Simulation summary

SrGe2S2 (P-3m1)
functional: r²SCAN
net magnetization: 0.00 Bohr magnetons per atom